{"compound": "bare Si(001)-2×1 surface", "system": "reaction SbH3(g) → SbH2* + H* (dissociative adsorption; SbH2 goes to the Ge atom and H to the Si atom) at neighbouring atoms of two dimers in one row (bare Si and bare Ge), surface supercell of 2.36 nm²", "method": "HSE06-D3(BJ)//r2SCAN+rVV10", "remark": "not checked against measurements; the adsorbed state is at another site", "adsorption energy before reaction (negative if bound) [eV]": -1.24}
{"compound": "hydroxylated m-HfO2(-111) with 2.3 terminal and 2.3 bridging OH groups per nm²", "system": "reaction O-H* + SiMe3Cl → O-SiMe3* + HCl (first ligand exchange), surface supercell of 1.31 nm²", "method": "ωB97M-V//r2SCAN+rVV10", "remark": "not checked against measurements", "adsorption energy before reaction (negative if bound) [eV]": -0.90, "reaction energy (from the separated reactants to the separated products) [eV]": -0.45, "reaction energy (from the separated reactants to the adsorbed products, before desorption) [eV]": -1.04, "desorption energy of the gaseous product [eV]": 0.59}
{"compound": "Si(111) with one H on each top Si atom", "system": "etch step (*Si)SiH3 + H2O(g) → *SiH + SiH3(OH)(g) (H2O breaking the last Si-Si back bond), cell area 1.15 nm²", "method": "HSE06-D3(BJ)//r2SCAN+rVV10", "remark": "not checked against measurements", "adsorption energy before reaction (negative if bound) [eV]": -0.14, "reaction energy (from the separated reactants to the separated products) [eV]": -0.25, "reaction energy (from the separated reactants to the adsorbed products, before desorption) [eV]": -0.51, "desorption energy of the gaseous product [eV]": 0.26}
{"compound": "β phase of the clean GaAs(001)-c(4×4) surface", "system": "reaction Zn(CH3)2(g) → ZnCH3* + CH3* (dissociative adsorption) at the two atoms of one dimer (bare As and bare As), central member of a block of dimers, supercell area 1.28 nm²", "method": "RPBE//r2SCAN+rVV10", "remark": "not checked against measurements", "adsorption energy before reaction (negative if bound) [eV]": 0.33}
{"compound": "clean buckled-dimer Ge(100)-p(2×2)", "system": "reaction HfCl4 → HfCl3* + Cl* (dissociative adsorption), surface supercell of 1.28 nm²", "method": "r2SCAN+rVV10", "remark": "not checked against measurements", "adsorption energy before reaction (negative if bound) [eV]": -1.11, "reaction energy (from the separated reactants to the product) [eV]": -0.94, "reaction energy (from the separated reactants to the product, at the best site found) [eV]": -1.00}
{"compound": "α-cristobalite SiO2(101) with an F coverage of 4.9 nm⁻²", "system": "ligand transfer F* + AlCl3 → Cl* + AlFCl2, which hands Cl to a top Si atom (originally bonded to 3 O and 1 F), cell area 1.63 nm²", "method": "HSE06-D3(BJ)//r2SCAN+rVV10", "remark": "not checked against measurements", "adsorption energy before reaction (negative if bound) [eV]": -0.74, "reaction energy (from the separated reactants to the separated products) [eV]": 0.26, "reaction energy (from the separated reactants to the adsorbed products, before desorption) [eV]": -0.55, "desorption energy of the gaseous product [eV]": 0.81}
{"compound": "bare InP(001)(2×4) mixed-dimer surface", "system": "reaction SiH4(g) → SiH3* + H* (dissociative adsorption; SiH3 goes to the P atom and H to the In atom) at the two atoms of one dimer (bare In and bare P), surface supercell of 2.77 nm²", "method": "RPBE//r2SCAN+rVV10", "remark": "not checked against measurements", "adsorption energy before reaction (negative if bound) [eV]": 0.06, "reaction energy (from the separated reactants to the product) [eV]": -0.26}
{"compound": "otherwise H-covered Si(001)-2×1", "system": "reaction B2H6(g) → BH3* + BH3(g) (dissociative adsorption; one BH3 stays on the C atom) at the two atoms of one dimer (bare Si and bare C), 2.36 nm² cell", "method": "RPBE//r2SCAN+rVV10", "remark": "not checked against measurements", "adsorption energy before reaction (negative if bound) [eV]": 0.12}